First-principles data

LDA predicts that Pd substituting for Pt (site 2 of 3) in MoPt5Cu4 (P4/mmm) (10% Pd) has an average DOS within approximately ±0.4 eV of the Fermi level of 0.879 states/eV per atom. r2SCAN+rVV10 gives CaMnIrGe2 (calcium manganese iridium germanide) (No. 119) a net magnetization of 0.6 μB per atom.